Calculated properties

| Compound | Space group | Case | Method | Remark | Result |
|---|---|---|---|---|---|
| Cd4Bi2O | I4/mmm | - | LDA | without LO-TO splitting | highest phonon wavenumber at q = 0 (without LO–TO splitting) 281 1/cm |
| tetragonal Sr2OPo | No. 129 | shear strain of +1.5% between the [001] and [110] directions | PBEsol | - | elastic strain energy 0.278 meV per atom; stress in shear 0.218 GPa |